DFT results

Q: What does r2SCAN give for TiWIrCu (Pm)?
A: The average first-shell bond length around the Ir site is 2.765 Å.